{"formula": "Ca2CuAu4Ga3", "sg": "P-4m2", "xc": "r2SCAN meta-GGA", "Ga 4p electron count per atom (filled states)": 2.7, "occupied Ga 4p band centre relative to EF [eV]": -3.17}
{"formula": "Rb3Ag2RhCl9", "sg": "P-3m1", "xc": "r²SCAN+rVV10", "Cl 3p electron count per atom (filled states)": 5.5, "occupied Cl 3p band centre relative to EF [eV]": -2.59}
{"formula": "orthorhombic CaAlAs", "sg": "Cmcm, orthorhombic", "xc": "r2SCAN meta-GGA", "Al 3p electron count per atom (filled states)": 2.1, "As 4s electron count per atom (filled states)": 1.6, "occupied As 4s band centre relative to EF [eV]": -11.41, "As 4p electron count per atom (filled states)": 4.5, "occupied As 4p band centre relative to EF [eV]": -3.08}
{"formula": "triclinic Co3W(PO4)6", "sg": "P1, triclinic", "xc": "r²SCAN+U", "O 2p electron count per atom (filled states)": 5.0, "occupied O 2p band centre relative to EF [eV]": -3.19}
{"formula": "monoclinic CuP4I", "sg": "P2_1, monoclinic", "xc": "r2SCAN meta-GGA", "Cu 3d electron count per atom (filled states)": 9.7, "centroid of the occupied Cu 3d PDOS (E_VBM = 0) [eV]": -2.09, "P 3p electron count per atom (filled states)": 3.3, "I 5p electron count per atom (filled states)": 5.5, "centroid of the occupied I 5p PDOS (E_VBM = 0) [eV]": -2.20}
{"formula": "YRuP", "sg": "P-62m", "xc": "r2SCAN meta-GGA", "Y 4d electron count per atom (filled states)": 2.2, "occupied Y 4d band centre relative to EF [eV]": -3.26, "Ru 4d electron count per atom (filled states)": 7.4, "occupied Ru 4d band centre relative to EF [eV]": -2.39, "P 3p electron count per atom (filled states)": 3.6, "occupied P 3p band centre relative to EF [eV]": -4.26}
{"formula": "monoclinic Y4SnPSe2", "sg": "P2/m, monoclinic", "xc": "r²SCAN+rVV10", "Y 4d electron count per atom (filled states)": 2.0, "Sn 5s electron count per atom (filled states)": 1.3, "occupied Sn 5s band centre relative to EF [eV]": -7.57, "Sn 5p electron count per atom (filled states)": 3.2, "occupied Sn 5p band centre relative to EF [eV]": -1.82, "P 3p electron count per atom (filled states)": 4.0}
{"formula": "tetragonal InHfRuO6", "sg": "P4_2nm, tetragonal", "xc": "r2SCAN meta-GGA", "In 5s electron count per atom (filled states)": 0.5, "centroid of the occupied In 5s PDOS (E_VBM = 0) [eV]": -5.52, "In 5p electron count per atom (filled states)": 0.7, "centroid of the occupied In 5p PDOS (E_VBM = 0) [eV]": -3.96, "Hf 5d electron count per atom (filled states)": 1.6, "centroid of the occupied Hf 5d PDOS (E_VBM = 0) [eV]": -3.74}
{"formula": "tetragonal Mo2Ru3Ga", "sg": "P4/mmm, tetragonal", "xc": "r2SCAN meta-GGA", "Mo 4d electron count per atom (filled states)": 5.0, "occupied Mo 4d band centre relative to EF [eV]": -2.84, "Ru 4d electron count per atom (filled states)": 7.3, "occupied Ru 4d band centre relative to EF [eV]": -2.72, "Ga 4s electron count per atom (filled states)": 1.0, "occupied Ga 4s band centre relative to EF [eV]": -7.68}
{"formula": "monoclinic Ba2GeTe2S2", "sg": "P2_1/m, monoclinic", "xc": "r²SCAN+rVV10", "Ba 5p electron count per atom (filled states)": 6.0, "centroid of the occupied Ba 5p PDOS (E_VBM = 0) [eV]": -12.84, "Ge 4s electron count per atom (filled states)": 1.3, "centroid of the occupied Ge 4s PDOS (E_VBM = 0) [eV]": -9.74, "Ge 4p electron count per atom (filled states)": 2.4, "Te 5s electron count per atom (filled states)": 1.8}
{"formula": "monoclinic Cu2Cr3NbS8", "sg": "C2, monoclinic", "xc": "r2SCAN meta-GGA", "Cu 3d electron count per atom (filled states)": 9.6, "occupied Cu 3d band centre relative to EF [eV]": -2.27, "Cr 3d electron count per atom (filled states)": 4.7, "occupied Cr 3d band centre relative to EF [eV]": -2.62, "Nb 4d electron count per atom (filled states)": 3.7, "S 3p electron count per atom (filled states)": 4.7}
{"formula": "Y2Pd4Pt2B", "sg": "I4/mmm", "xc": "r2SCAN meta-GGA", "B 2p electron count per atom (filled states)": 2.5, "occupied B 2p band centre relative to EF [eV]": -5.22}